Calculated properties

HSE06 on r²SCAN geometries gives an O atom (bonded to 1 In, 1 Ga and 1 Zn; to 2 In, 1 Ga and 1 Zn without the defect; 2.65 Å from the defect) at interstitial H (charge +1; as a hydroxyl; nearest metals Zn at 2.5 Å, Zn at 2.6 Å, Zn at 2.6 Å, In at 2.7 Å and In at 3.2 Å) in low-density amorphous InGaZnO₄ (5.24 g/cm³) (remark: such values missed their lab check; a learned potential made the glass; includes a lasting rearrangement of the glass) a ¹⁷O QCC (C_Q) of 4.99 MHz.